Computed values

r²SCAN on HSE06 geometries predicts that a Zr substitutional on Si complexed with F at an interstitial site in α-quartz silica (charge 0, spin 1/2, about C1 symmetry, nucleus: O with 2 Si at 1.61 Å, 2.42 Å from the atom with the most spin) has a quadrupole coupling eQVzz/h of ¹⁷O of -4.07 MHz and a net spin on the atom (in its Voronoi cell) of 0.057 electrons.
HSE06 gives a Ga vacancy in zinc blende gallium antimonide (M_tot = 1 μ_B at q = -2, M_tot = 0 μ_B at q = -3) (remark: such values missed their lab check) an emission width at 0 K (electron capture at charge -2) of 0.08 eV and an emission width at 0 K (hole capture at charge -3) of 0.05 eV.
LAK on r²SCAN geometries predicts that an O atom (bonded to 2 In and 1 Ga; 3.17 Å from the defect) at an O vacancy (charge +2; the missing O was bonded to 1 In and 2 Ga; nearest metals Ga at 2.2 Å, In at 2.2 Å, Ga at 2.8 Å, Zn at 3.0 Å and In at 3.1 Å) in amorphous In-Ga-Zn oxide (In:Ga:Zn = 2:3:1) (remark: such values missed their lab check; a learned potential made the glass) has a quadrupole coupling C_Q of ¹⁷O of 4.77 MHz.
HSE06 gives a C substitutional on O in corundum (alumina) (net magnetization 1 μB (q = -1), 0 μB (q = -2), metastable geometry for q = -2) (remark: such barriers missed their lab check, and real ones can be far lower) a classical capture barrier from the configuration-coordinate curves (electron capture at charge -1) of 0.31 eV and a Marcus capture barrier (electron capture at charge -1) of 0.29 eV.
rev-vdW-DF2 gives a single adatom of Pd on a one-layer-thick WSe₂ sheet (remark: the same calculation in r2SCAN+rVV10 missed its lab check on barriers) a hopping diffusion barrier in the easiest direction of 0.295 eV.
r²SCAN+rVV10 gives polar orthorhombic (Pca21) HfO2 with Y on 6.25% of the cation sites and Ta on 6.25% of the cation sites ((001) film at 0% biaxial strain, one quasi-random Hf28Y2Ta2O64 cell, uniform polarization reversal with oxygen crossing the cation planes, through Pbcm) (remark: not checked against measurements) a switching barrier of 162.6 meV per formula unit, an energy of the reversed state relative to the start, with the dopants left in place of 0.2 meV per formula unit and a spontaneous polarization (half the charge switched along c) of 68.1 μC/cm².
r²SCAN+rVV10 with HSE06 band edges gives a Bi substitutional on Te in cubic CdMg₃Te₄ in P4̄3m, No. 215 (atomically ordered alloy, growth limit most favourable to defect formation, bismuth and tellurium chemical potentials of 0 and -1.03 eV, respectively, measured from the elements) (remark: not checked against measurements) a formation energy with Fermi level at valence band top (charge +3) of 0.82 eV, a formation energy with Fermi level at valence band top (charge +2) of 0.87 eV, a formation energy with Fermi level at valence band top (charge +1) of 1.07 eV, a formation energy with Fermi level at valence band top (charge 0) of 1.67 eV, a formation energy with Fermi level at valence band top (charge -1) of 2.87 eV and a formation energy with Fermi level in mid gap of 1.50 eV.
binary-encounter-Bethe (BEB) theory on G0W0 levels//ωB97X-D3(BJ) gives gaseous InCl(NMe2)2 (name: chlorobis(dimethylamido)indium) (remark: not checked against measurements) an electron energy at the peak of the ionization cross section of 74 eV.
optB88-vdW//rev-vdW-DF2 predicts that bond cleavage in SiH₂Cl₂* giving SiHCl₂* + H* on Si-terminated C54-TiSi₂(111) after preadsorption of 15.4 F atoms nm⁻² (slab cell with a surface area of 1.36 nm²) (remark: the same calculation in rev-vdW-DF2 missed its lab check on clean surfaces' barriers; the layer has a lower arrangement that the search missed; the surface itself rearranges; counts from the reactant's rearranged layer; may include a further rebuilding of the surface) has an energy of the transition state relative to the gas-phase reactant of 1.00 eV.
rev-vdW-DF2 gives interstitial Nb inside the layer in free-standing monolayer 2H-MoS2 (remark: the same atoms are lower as another defect; not checked against measurements) a formation energy when neutral (from bcc Nb) of 4.21 eV.
HSEsol gives an Al substitutional on Si complexed with a F substitutional on O in tetragonal HfSiO₄ (hafnium silicate) in I4₁/amd, No. 141 (lowest-energy configuration for each charge state) (remark: not checked against measurements) a transition level above valence band (+1/0) of 0.15 eV, a pressure coefficient of the transition level's height above the valence band (+1/0) of -4 meV/GPa and a pressure coefficient of the transition level's depth below the conduction band (+1/0) of 27 meV/GPa.
r²SCAN ΔSCF on r²SCAN+rVV10 geometries predicts that a Cl atom (bonded to Ga of the surface) of reacted SiH2Cl2 (split into SiH2 (on O) and 2 × Cl (on Ga)) on bare β-Ga2O3(010) (coverage 0.73 per nm²) (remark: not checked against measurements; the surface is metastable, as it has a lower form; other products may be lower) has a core-level Cl 2p3/2 binding-energy shift (relative to Cl bonded to Si in gaseous SiH2Cl2) of -1.99 eV, an initial-state part of the Cl 2p3/2 shift (relative to Cl bonded to Si in gaseous SiH2Cl2) of -0.53 eV and a final-state (screening) part of the Cl 2p3/2 shift (relative to Cl bonded to Si in gaseous SiH2Cl2) of -1.46 eV.
optB88-vdW//rev-vdW-DF2 predicts that the reaction Ni(dmap)* + H* → Ni* + Hdmap* on Al-terminated Ni2Al3(10-11) (Hdmap: 1-dimethylamino-2-propanol, dmap: 1-dimethylamino-2-propoxide) (remark: this method puts whole depositions too far uphill) has a reaction energy (each species adsorbed separately) of 2.03 eV.
rev-vdW-DF2 gives the reaction CH2CCH2* → CH2CCH* + H* on Al/Cu-terminated η2-CuAl(001) (axes b < c < a) a C-H distance in the transition state (breaking bond) of 1.75 Å, a magnitude of the transition state's imaginary frequency (rigid slab) of 460 cm-1, a net Bader charge on the adsorbate in the transition state of -2.03 e and a zero-point correction to the forward barrier of -0.20 eV.
optB88-vdW on rev-vdW-DF2 geometries gives an ordered monolayer of the carboxylic acid C11H5F17O2 (R-COOH → RCOO* + ½ H2, R = 1H,1H,2H,2H-perfluorodecyl) on bare Pd(111) surface (grafting density 2.54 molecules/nm², 1 per simulation cell) (remark: not checked against measurements; r2SCAN+rVV10's magnetism here may be an artefact; without spin, though the layer may be magnetic) a reaction energy per molecule (from the uncoated surface and the gas, negative if favourable) of -1.43 eV.
r²SCAN ΔSCF gives a Be substitutional on Al complexed with a Zr substitutional on Al in wurtzite aluminum nitride in P6₃mc, No. 186 (charge 0, atom: Zr with 5 N at 2.01 to 2.75 Å, part of the defect) (remark: such values missed their lab check, which had only other elements) a core-level Zr 3d binding-energy shift (relative to Zr on Al's site at charge +1) of -0.62 eV, an initial-state part of the Zr 3d shift (relative to Zr on Al's site at charge +1) of -0.60 eV and a final-state (screening) part of the Zr 3d shift (relative to Zr on Al's site at charge +1) of -0.02 eV.
r2SCAN predicts that an O atom (bonded to 3 Ga; 3.94 Å from the defect) at an O vacancy holding one H (charge -1; as H on metal; the missing O was bonded to 3 Ga; nearest metals Ga at 1.6 Å, Ga at 1.7 Å, Ga at 2.2 Å, Ga at 3.2 Å and Ga at 3.3 Å) in amorphous Ga-Zn oxide (Ga:Zn = 5:1) (remark: such values missed their lab check; a learned potential made the glass; metals trap two of the electrons) has a quadrupole coupling C_Q of ¹⁷O of 6.03 MHz and a field-gradient asymmetry η of 0.15.
harmonic transition-state theory on r²SCAN+rVV10//rev-vdW-DF2 predicts that the reaction Rh(EtCp)(chd)* → Rh(chd)* + (EtCp)* on Rh(111) precovered with 10.2 H per nm² (1.57 nm² cell, chd: 1,3-cyclohexadiene) (remark: the same calculation in rev-vdW-DF2 missed its lab check on clean surfaces' barriers; any barrier to entering the layer is left out; DFT didn't follow the whole path; the saddle is mainly another motion than the bond's breaking; the slab's lower magnetic state isn't used; may be too fast, as any rise to the separated fragments isn't counted) has a log10 of the reaction probability per collision from the gas (300 °C, if the layer doesn't block it) of 0.0.
HSE06 predicts that an Au substitutional on Zr in monoclinic zirconia in P2₁/c, No. 14 (charge 0, spin 1/2, about C1 symmetry, nucleus: O with 3 Zr at 2.08 to 2.18 Å and 1 O at 2.38 Å, 2.38 Å from the atom with the most spin) (remark: this charge is never the stable one) has a principal ¹⁷O hyperfine value (smallest in size) of -5.88 MHz, a principal ¹⁷O hyperfine value (middle in size) of -6.57 MHz, a principal ¹⁷O hyperfine value (largest in size) of -91.3 MHz and a core-polarization part of the isotropic ¹⁷O hyperfine coupling of 24.1 MHz.
rev-vdW-DF2 on r²SCAN+rVV10 geometries predicts that the reaction Ti-O + HCl → Ti-Cl + H-O of one molecule with one Ti-O bond in TiO₂ with an amorphous structure (scission of a representative 1.92 Å bond, with 6 O around the attacked titanium and 3 Ti around the leaving oxygen, whose other bonds lie 102° and 160° from it) (remark: the same calculation in r2SCAN+rVV10 missed its lab check on reaction energies; a learned potential made the glass; other bonds change too; the search is unsure in glasses with a metal; the molecule splits at another bond first; the attacked bond doesn't fully break) has a reaction energy (from the free gas and the empty glass, negative if favourable) of 1.19 eV.
optB88-vdW//rev-vdW-DF2 gives the dissociation of Ni(CH₃CH(CH₃)NC(CH₃)NC(CH₃)CH₃)* into Ni* and CH₃CH(CH₃)NC(CH₃)NC(CH₃)CH₃* on Al-terminated NiAl(100) (remark: this method puts whole depositions too far uphill) a reaction energy (each species adsorbed separately) of -0.32 eV.
PBE0-D3(BJ)/SMD//B3LYP-D4 gives the reaction in water in which H₂O₂, acting with HCl, oxidizes the Ge–Si bond of GeH₃-SiH₃ (a molecular model of SiGe) (one-step oxidation mechanism, with 3 additional explicit waters, etchant as a preformed complex at 1 M) (remark: this method missed its lab check; the change with temperature is unreliable; another saddle is lower in this method; ωB97M-V's barriers for Ge and SiGe are far above those from measured etch rates) a log10 of the Eyring rate per bond in s⁻¹ (80 °C, 1 mol/L of preassociated etchant) of -7.8.
rev-vdW-DF2 predicts that the reaction Al(C2H5)3Cl* + ZrCpCl2* → Zr(C2H5)CpCl2* + Al(C2H5)2Cl* on Al-terminated D023-ZrAl3(110) (remark: further bonds break past the saddle) has a Al-C distance in the transition state (breaking bond) of 2.56 Å, a C-Zr distance in the transition state (forming bond) of 2.49 Å, a magnitude of the transition state's imaginary frequency (rigid slab) of 54 cm-1, a net Bader charge on the adsorbate in the transition state of -1.14 e and a zero-point correction to the forward barrier of 0.03 eV.
LAK with a full core hole on r²SCAN geometries predicts that an O atom (neighbours Zn at 2.05 Å (which has 4 O), In at 2.14 Å (5 O), In at 2.23 Å (6 O), In at 2.25 Å (5 O)) in indium zinc oxide (amorphous, 2 In per 1 Zn) (pristine, quenched model 2, 1 eV broadening, energies calibrated against the measured ZnO peak) (remark: not checked against measurements; a learned potential made the glass) has a peak cross-section of the O K-edge absorption (the only peak) of 1.07 Mb.